monoclinic Mo₃UCs₂O₁₂ (P2/c); r2SCAN+U; magnetisation μ0M: 0.079 T
monoclinic AmRb₂O₃ (C2/m); DFT (r2SCAN); magnetisation μ0M: 0.52 T